r²SCANh predicts that Al31Ge16SbS16 in P2 has a frequency of the lowest Γ-point optical mode of 54 cm^-1 and a highest zone-centre vibrational wavenumber excluding the longitudinal-optical (LO) shift of 425 cm^-1.
r²SCAN+rVV10 gives chalcopyrite ZnSiAs2 in I-42d (elements: As and Si) a formation energy E_f of the most favorable As–Si swap defect of 1.79 eV.
r²SCAN gives Ag2InGaO4 in P-3m1 a net magnetic moment μ of 0.0 μ_B/atom.
vdW-DF-cx gives SnSb2Te4 in R-3m a work function difference ΔΦ between the two faces of a free-standing layer of 0.00 eV.
r²SCAN predicts that VCo47Ga16 in Fmm2 has an E_f of 0.0 eV atom⁻¹.
r²SCAN+U predicts that a neutral missing oxygen atom (V_O) in inverse spinel NiGa2O4 in Imma (O-rich) has a ΔEf of 5.0 eV.
r²SCAN+U predicts that Ca3Ni4V(SO4)8 in C2/m (remark: the magnetic order is undecided) has a largest atom-resolved magnetic moment of 2.36 μ_B, a saturation magnetisation μ_0M_s of 0.06 T and a min(E_non-FM) − EFM of -2 meV per magnetic atom.
r²SCAN, for its lowest face gives NiRhSb6 in C2/m an E_surf of 0.64 J m⁻² and a work function of 4.71 eV.
r²SCAN gives MnIr2 in Cm an E_f of -0.3 eV atom⁻¹.
r²SCAN predicts that a Sc3SnN2(20-23) slab in P6_3/mmc has a γ_surf of 1.5 J m⁻².
HSE predicts that K4GeSe4 in P2_1 has a calculated direct band gap of 2.83 eV and a calculated SOC-corrected band gap of 2.78 eV. As measured, K4GeSe4 (cubic) has a band gap of 2.46 eV.
r²SCAN+rVV10 gives Lu2Te3 in Fddd an incompressibility of 39 GPa.